Q: What does r2SCAN give for interstitial O near the interface of SiO2 on Si0.5Ge0.5(001) strained to Si (0.9 Å into the Si0.5Ge0.5 from interface 2, bonded to 1 Ge + 1 Si at charge 0, bonded to 2 Si at charge -2) (remark: one site in one model; shallow levels aren't counted)?
A: The stable charge state q for EF anywhere in the Si0.5Ge0.5 band gap is 0.00 e.